Calculated properties

Al2FeSi [P6_3/mmc] by DFT-HSE06 -> average DOS within approximately ±0.2 eV of the Fermi level 0.229 states/eV per atom, polycrystalline shear modulus in the Voigt-Reuss-Hill approximation 75.14 GPa, Young's modulus E in the Hill approximation 196.2 GPa, elastic tensor component C11 297.1 GPa, elastic tensor component C12 205.6 GPa, elastic tensor component C13 54.37 GPa
Ti3Cd2 [R-3m] by PBEsol+SOC -> average DOS within approximately ±0.2 eV of the Fermi level 1.165 states/eV per atom, maximum local spin moment 0.697 μB, highest atom-resolved orbital moment m_L in absolute value 0.013 μB
Sr2GaAl7 [P-4m2] by HSE12 -> average DOS within approximately ±0.2 eV of the Fermi level 0.161 states/eV per atom
AuNbTiHf [P4mm] by DFT-HSE06 -> average DOS within approximately ±0.2 eV of the Fermi level 0.803 states/eV per atom, average Fermi velocity 4.289 10⁵ m/s
SnAuAg4 [C2], -3.6% [001] uniaxial strain by DFT (LDA) -> average DOS within approximately ±0.2 eV of the Fermi level 0.259 states/eV per atom, axial stress under uniaxial loading (tensile positive) -3.599 GPa
ZnNiLa2 [R3m] by LDA (VWN) -> average DOS within approximately ±0.2 eV of the Fermi level 1.177 states/eV per atom, average Fermi velocity 2.295 10⁵ m/s
SnNbSc [P4/nmm], using the ScNbGe cell parameters by r²SCAN+D3(BJ) -> average DOS within approximately ±0.2 eV of the Fermi level 0.878 states/eV per atom
CaYAg2Ga4 [Amm2] by DFT-HSE06 -> average DOS within approximately ±0.2 eV of the Fermi level 0.252 states/eV per atom